Calculated properties

Crystal, Symmetry, Case, Theory, Distance between the two titanium atoms in the most energetically favorable arrangement found [Å]
ruthenium metal, P6_3/mmc, "substitutional Ti-Ti pair on Ru sites, supercell with 96 lattice sites", DFT (r2SCAN), 5.06